Computed values

- surface-hydroxylated m-HfO2(-111) (2.3 OH_t and 2.3 OH_br per nm²), Hf atom (in C2H6HfN; bonded to N, and to 4 O of the surface) of the adsorbed product of the step O-H* + (O)2Hf(NMe2)2* → (O)3Hf(NMe2)* + HNMe2 (earlier: Hf(NMe2)4 binds at O-H and loses NMe2 as HNMe2, then the grafted group loses NMe2 as HNMe2 to another O-H), coverage = 0.76/nm2: r²SCAN ΔSCF on r²SCAN+rVV10 geometries (remark: not checked against measurements; the product may have lower forms; less sure for a transition metal in a compound) Hf 4f7/2 CLS (reference: Hf bonded to 4 N in gas-phase TDMAHf) 0.03 eV, initial-state part of the Hf 4f7/2 shift (relative to Hf bonded to 4 N in gaseous Hf(NMe2)4) 0.72 eV, final-state (screening) part of the Hf 4f7/2 shift (relative to Hf bonded to 4 N in gaseous Hf(NMe2)4) -0.69 eV
- isolated neutral V–Cr atom pair, energetically most favorable electronic state identified: scalar-relativistic r²SCAN highest occupied molecular orbital energy at a separation of 0.2 Å -5.11 eV, highest occupied molecular orbital energy at a separation of 0.25 Å -3.36 eV, highest occupied molecular orbital energy at a separation of 0.3 Å -4.55 eV, highest occupied molecular orbital energy at a separation of 0.35 Å -4.43 eV, highest occupied molecular orbital energy at a separation of 0.4 Å -4.75 eV, highest occupied molecular orbital energy at a separation of 0.45 Å -4.74 eV
- gas-phase dissociative ionization e⁻ + BMe(OH)2 → BMe(OH) + OH⁺ + 2 e⁻: PBE0-D3(BJ)//ωB97X-D3(BJ) (remark: not checked against measurements) Eth (thermochemical, 0 K) 19.09 eV
- gaseous W(CO)5(NH3)⁺, doublet, cation of: amminepentacarbonyltungsten: ωB97X-D3(BJ) widest C–W–N angle 179 deg
- amorphous InGaZnO4, O atom (neighbours Ga at 1.82 Å (which has 4 O), In at 2.10 Å (4 O), In at 2.11 Å (6 O)), defect-free, quenched sample 7, 1 eV broadening, energy scale calibrated to ZnO's measured peak: r²SCAN with a full core hole (remark: not checked against measurements; a learned potential made the glass) O K-edge XAS peak cross-section (1st of 3 peaks) 0.92 Mb, O K-edge XAS peak cross-section (peak 2 of 3) 0.99 Mb, photoabsorption cross-section σ at the 3rd of 3 O K-edge peaks 0.33 Mb
- AlAs, titanium interstitial defect (Ti_i): DD-RSH-CAM (remark: a lower state may be missing; this method missed its lab check on levels) zero-phonon transition energy for electron capture by the q = +2 defect 1.30 eV, reorganization energy for electron capture by the q = +2 defect 0.16 eV, average vibrational quantum for electron capture by a centre of charge +2 41 meV, lower bound on the HR factor for electron capture at charge +2 3.9, classical barrier height Eb for radiationless electron capture at defect charge +2 2.03 eV, Eem (radiative e⁻ capture, initial charge +2) 1.14 eV
- CH2NH2 adsorbed on the (111) facet of CoSi2 with Si as the terminating layer: r²SCAN+rVV10//rev-vdW-DF2 (remark: the same calculation in rev-vdW-DF2 missed its lab check) reaction energy to form it from the gases CH4, NH3 and H2 0.66 eV
- N_O defect in a-In-Ga-O (In/Ga = 1/1), O site, d(O–Ga) = 1.84, 1.85 Å and d(O–In) = 2.18 Å in the pristine structure, EF = E_CBM, chemical potentials from ½N2 and ½O2: HISS (remark: a learned potential made the glass; not checked against measurements, and a related check on crystals missed; one site in one model) defect formation energy E^f[X^q] for q = +1 6.93 eV, defect formation energy E^f[X^q] for q = -1 3.47 eV
- Pca2₁ ZrO2 with 3.12% Ba on cation sites, compensated by vacancies on 1.56% of O sites, (111)-oriented film at +3% biaxial strain, single Zr31BaO63 special quasirandom structure: r²SCAN+rVV10 mean Bader net atomic charge on barium 1.54 e, mean Bader net atomic charge on zirconium 2.69 e, mean Bader net atomic charge on oxygen -1.35 e
- gaseous PtBr3, name: platinum tribromide: ωB97X-D3(BJ) vibrational wavenumber in the harmonic approximation (mode 1 out of 6, lowest first) 17 1/cm, vibrational wavenumber in the harmonic approximation (mode 2 out of 6, lowest first) 75 1/cm, vibrational wavenumber in the harmonic approximation (mode 3 out of 6, lowest first) 97 1/cm, vibrational wavenumber in the harmonic approximation (mode 4 out of 6, lowest first) 260 1/cm, vibrational wavenumber in the harmonic approximation (mode 5 out of 6, lowest first) 293 1/cm, vibrational wavenumber in the harmonic approximation (mode 6 out of 6, lowest first) 309 1/cm
- Pd2Al3 [P-3m1], 0.2 atomic percent excess aluminum: PBEsol + dilute-defect thermodynamics (remark: the same calculation in r2SCAN missed its lab check on diffusion in compounds; a lower path may exist) effective diffusion activation energy, Pd vacancy mechanism, c direction, 300 °C, including vacancy formation and migration 2.98 eV, total effective activation energy Qc for diffusion parallel to the c axis by the Al antisite/vacancy defect pair at 300 °C, sum of formation and migration terms 2.87 eV, total effective activation energy Qc for diffusion parallel to the c axis by the Pd antisite/vacancy defect pair at 300 °C, sum of formation and migration terms 6.25 eV, effective Ea of diffusion by the divacancy mechanism at 300 °C, c direction, sum of formation and migration energies 4.06 eV, apparent activation energy for diffusion parallel to c by the Pd interstitial mechanism at 300 °C, formation and migration energies combined 5.53 eV
- gaseous InCl(OtBu)⁺, singlet, cation of: (tert-butoxo)chloroindium: ωB97X-D3(BJ) (remark: the ion is at best metastable) interatomic distance d(In-Cl) 2.204 Å, interatomic distance d(In-O) 1.896 Å, Cl–In–O interatomic angle 174 deg
- BCl3 adsorbed on hydroxylated wurtzite ZnO(10-10), with 3.0 terminal OH, 3.0 bridging OH and 3.0 H2O per nm², coverage 0.75 per nm², intact: r²SCAN+rVV10 (remark: at best metastable, as a reacted form is lower in r2SCAN+rVV10; a bond of the surface opens) E_def(surface) 1.47 eV, deformation energy of the adsorbate 1.81 eV, interaction term of the adsorption energy, with adsorbate and surface in their deformed geometries -5.20 eV, E_ads,nl (nonlocal dispersion part of the adsorption energy) -0.35 eV, zero-point energy change upon adsorption (ΔZPE) 0.03 eV, top harmonic vibrational wavenumber of the adsorbate 1079 1/cm
- bare (0001)-oriented ruthenium surface, surface Ru atom (bonded to 9 Ru, and to N and Al of the adsorbate; 0.1 Å above the adsorbate-free surface's top heavy atom; one of 3 alike) beside intact adsorbed Al(NMe2)3, coverage = 0.99/nm2: r²SCAN ΔSCF on r²SCAN+rVV10 geometries (remark: its lab check passed, but had no case like this) binding energy Eb of the ruthenium 3d5/2 level with respect to the Fermi energy after calibration to one experimental line 279.79 eV, XPS chemical shift of Ru 3d5/2 from the substrate component -0.21 eV, initial-state contribution to the substrate-referenced ruthenium 3d5/2 binding-energy shift -0.21 eV, final-state contribution to the Ru 3d5/2 core-level shift relative to the substrate peak 0.00 eV
- bare TiN(100), F atom (in C4F5; bonded to C; one of 4 alike) of reacted hexafluorobutadiene (split into C4F5 (on Ti) and F (on Ti)), coverage 0.86 per nm²: r²SCAN ΔSCF on r²SCAN+rVV10 geometries (remark: its lab check passed, but had no case like this; other products may be lower; the hole is probably overscreened in this small cell; a charge-transfer final state, so the main line may lie higher) binding energy Eb of the fluorine 1s level with respect to the Fermi energy after calibration to one experimental line 688.69 eV
- a-TiO2 (4.1 OH/nm²), dicarbonyl(cyclopentadienyl)(ethyl)ruthenium adsorbed, surface cell area 1.46 nm²: transition-state theory on r²SCAN+rVV10 (remark: not checked against measurements; one patch of a glass that a learned potential made) Arrhenius Ea for molecular desorption at 250 °C 0.86 eV, log10 of the desorption prefactor of the molecularly adsorbed species in s⁻¹ at 250 °C 18.0, log10(k_des/s⁻¹) for molecular desorption at 150 °C 7.8, log10(k_des/s⁻¹) for molecular desorption at 250 °C 9.7, log10(k_des/s⁻¹) for molecular desorption at 350 °C 11.1, log10(k_des/s⁻¹) for molecular desorption at 450 °C 12.0